DFT results

At the rev-vdW-DF2 level, MeCp-precovered Rh(111) (1.9 ligands/nm²) with adsorbed OH (1.57 nm² cell) shows a d$_{min}$(O–Rh), adsorbate O to surface Rh of 2.14 Å and an internal O-H bond length of the adsorbate of 0.98 Å.